Computed values

HSE06@PBE gives a two-dimensional crystal of BiSbSeTe2 (both in-plane lattice constants changed by +1.5%) (remark: doubtful) an EA of 4.18 eV.

PBEsol predicts that Sc4Ir7Co (C2/m) (+1.6% uniaxial strain along [001]) has a maximum first-shell bond length around scandium of 3.195 Å and a mean transverse strain ε_trans of -0.441 %.

CHGNet 0.3.0 (machine-learned potential) predicts that Ge2Sb2Te5 (Cm) (+1% (001) biaxial strain) has an E_strain of 0.447 meV per atom and a mean in-plane stress (negative in compression) of 0.246 GPa.

PET-OMAD-S (machine-learned potential) gives wurtzite MgO (P63mc) a lowest optical-branch frequency at the BZ center (negative for an imaginary mode) of 185.5 cm^-1.